DFT results

## BaSr3RhAu (Pmm2)
PET-OMat-S (machine-learned potential) results
volume: 36.7 Å³ per atom

## rhombohedral C₆GeSi₅Sn₂ (R3m)
r2SCAN+SOC results
density of states within about 0.4 eV of the Fermi level: 0.084 states/eV per atom